Calculations on Hf atom occupying the N lattice site of a freestanding h-BN single layer with rev-vdW-DF2 (remark: the same atoms are lower as another defect; depends on the cell's size; not checked against measurements) yield a formation energy when neutral (from hcp Hf and N2 gas) of 10.26 eV.